DFT results

r²SCAN run on La6CoZn2 (P-62m), Al substituting for Zn, 1 in 6 finished: average DOS within approximately ±0.4 eV of the Fermi level = 1.140 states/eV per atom
HISS run on Zr3Ta5C8 (Cm), neutral Zr vacancy (site 3 of 3), 48-atom cell finished: average DOS within approximately ±0.4 eV of the Fermi level = 0.194 states/eV per atom
MS-B86bl run on TaVMo8Si6 (C2), neutral V-on-Si antisite (next to 8 Mo and 2 Si), 32-atom cell finished: average DOS within approximately ±0.4 eV of the Fermi level = 0.668 states/eV per atom
r²SCAN+D3(BJ) run on 2H-TaSe2 (P63/mmc), La substituting for Ta, 1 in 8 (remark: doubtful: the cells may differ in a second way, such as a distortion that only some of them made, so their differences needn't come from the stated change) finished: average DOS within approximately ±0.4 eV of the Fermi level = 0.449 states/eV per atom
r²SCAN+SOC run on Au2Ag (I41/amd), neutral gold self-interstitial, supercell size: 24 atoms finished: average DOS within approximately ±0.4 eV of the Fermi level = 0.274 states/eV per atom
GGA-PBEsol run on L10 CoPt, silicon on the cobalt site, on 1 of 16 sublattice sites finished: average DOS within approximately ±0.4 eV of the Fermi level = 1.127 states/eV per atom, spin polarization near EF = -56.45 %, maximum atom-resolved spin moment = 1.881 Bohr magnetons
HSE run on Rh15Ir2Pt19 (Cm), close pair finished: average DOS within approximately ±0.4 eV of the Fermi level = 1.114 states/eV per atom
optPBE-vdW run on RhNiSi4 (C2/m) finished: average DOS within approximately ±0.4 eV of the Fermi level = 0.230 states/eV per atom
GGA-PBEsol run on La2BiO2 (I4/mmm), iron on the bismuth site, 20% Fe doping (remark: doubtful: two programs disagree under PBEsol) finished: average DOS within approximately ±0.4 eV of the Fermi level = 0.310 states/eV per atom, spin polarization near EF = -36.54 %
r²SCAN+rVV10 run on ScFe3 (R-3m), aluminum on the iron site (site 2 of 3), 2.78% Al doping finished: average DOS within approximately ±0.4 eV of the Fermi level = 0.712 states/eV per atom, spin polarization near EF = -46.03 %, net spin magnetic moment per cell = 71 Bohr magnetons, maximum atom-resolved spin moment = 2.639 Bohr magnetons
HSE06+D3(BJ) run on TaW3S5Se3 (Cm), neutral vacancy on the sulfur sublattice (site 5 of 5), supercell size: 24 atoms finished: average DOS within approximately ±0.4 eV of the Fermi level = 0.230 states/eV per atom
GAM run on TiNbCSn (P-3m1), neutral vacancy on the niobium sublattice, supercell size: 32 atoms finished: average DOS within approximately ±0.4 eV of the Fermi level = 0.482 states/eV per atom